{"formula": "Pt2TeSSe2", "case": "two-dimensional (2D) nanosheet", "xc": "PBE", "remark": "doubtful: it includes the strain energy of another functional's geometry", "alloy formation energy referenced to the corresponding PtSSe and PtTeSe sheets [meV per atom]": -4.346}